Pb3O4 (red lead) [Pbam], phosphorus substituting for oxygen (P_O) (3-fold site), substituted fraction x = 1/16
functional: DD-PBE0
calculated widest DOS gap near the Fermi level E_F: 0.878 eV
calculated highest occupied to lowest unoccupied eigenvalue gap: 0.000 eV
experimental value: undoped Pb3O4 (P42/mbc): band gap 2.1 eV (diffuse reflectance spectroscopy)

AuBi, (001)-oriented film, ~12 Å thick, outermost Au replaced by Cu
functional: PBEsol
near-Fermi-level density of states (DOS, window half-width ≈ 0.2 eV): 0.405 states/eV per atom

Rh5Sn(010) surface [Cmmm], slab thickness = 5.8 Å
functional: HSE06
electron work function: 4.67 eV

Sr2Pt3GaSi4 [C222], germanium substituting for silicon (Ge_Si) (site 1 of 3), substituted fraction x = 1/12
functional: PET-OMAD-S (machine-learned potential)
ΔE_sub: 0.38 eV

CaWO4 (calcium tungstate) [I41/a], (101) slab, slab thickness = 9.5 Å
functional: HSE06
calculated minimum direct energy gap: 6.050 eV

LiP (lithium monophosphide) [P21/c], (010) slab, slab thickness = 12.3 Å
functional: HLE17
electron affinity (EA): 5.10 eV

Fe6ZrGe4(0001) surface [R-3m], slab thickness = 19.7 Å
functional: r2SCAN
remark: not the ground state
magnetization M: 1.49 μ_B/atom

Au2In6Sn [P-3m1], neutral tin-site vacancy (V_Sn), 36-site supercell, all Δμ = 0 relative to the elemental phases
functional: PBEsol
remark: doubtful
formation energy: 0.62 eV

CoPtF6(10-10) surface [R-3], slab thickness = 5.8 Å
functional: PBEsol
magnetization M: 0.50 μ_B/atom

Au6CuIn3 [R-3]
functional: PBEsol
near-Fermi-level density of states (DOS, window half-width ≈ 0.4 eV): 0.310 states/eV per atom

Fe2Co [I4/mmm]
functional: r2SCAN
heat of formation: -0.18 eV/atom

y-yttrium disilicate, scandium substituting for yttrium (Sc_Y), substituted fraction x = 1/8
functional: PBEsol
remark: doubtful: the cell isn't fully relaxed
ΔE_sub: 0.82 eV

MoPd6Zn [P4/mmm]
functional: BEEF-vdW
volume per atom: 15.4 Å3/atom

BaSr2O3(100) surface [Immm], slab thickness = 3.7 Å
functional: r²SCAN+D4
calculated minimum direct energy gap: 2.249 eV

ZnGa2O4 [Imma], neutral Ga vacancy (4-fold site), 28-atom cell, from the pure elements
functional: PBEsol
formation energy: 8.36 eV

HfNb6Mo2, (001)-oriented film, film thickness ~9 Å, plane indexed on the ordered lattice, Ta replacing the outermost Nb atoms
functional: MS-B86bl
near-Fermi-level density of states (DOS, window half-width ≈ 0.2 eV): 0.967 states/eV per atom

ScZrRh2 [Fm-3m], niobium substituting for zirconium (Nb_Zr), substituted fraction x = 1/8
functional: PBEsol
ΔE_sub: 1.33 eV

Sr2Au3Ga4Bi [P-4m2], neutral gallium-site vacancy (V_Ga) (site 1 of 3), 30-site supercell, all Δμ = 0 relative to the elemental phases
functional: r2SCAN
formation energy: 1.30 eV

GaB4As2P2Sb [P1]
functional: HSE06
D_calc: 4.935 g/cc
mean nearest-neighbor separation: 2.060 angstrom
a: 4.961 angstrom
b-axis length: 6.017 angstrom
lattice constant c: 6.037 angstrom
mean P–neighbor distance (3 nearest neighbors): 1.984 angstrom

Cd4HgSeTe4(100) surface [Imm2], slab thickness = 9.1 Å
functional: TASK
E_vac − E_VBM: 5.56 eV

Hf4SiN2 [Cmcm], aluminum substituting for silicon (Al_Si), substituted fraction x = 1/4
functional: r2SCAN
near-Fermi-level density of states (DOS, window half-width ≈ 0.4 eV): 0.367 states/eV per atom

Mg9In2Sn [P4/mmm], neutral indium-site vacancy (V_In), 24 atoms/cell
functional: r2SCAN
near-Fermi-level density of states (DOS, window half-width ≈ 0.4 eV): 0.366 states/eV per atom

La2Cr2CSi2 [I4/mmm]
functional: vdW-DF2
near-Fermi-level density of states (DOS, window half-width ≈ 0.4 eV): 0.877 states/eV per atom

LaScAgGa(110) surface [F-43m], slab thickness = 5.1 Å
functional: r²SCAN+SOC
E_vac − E_VBM: 2.76 eV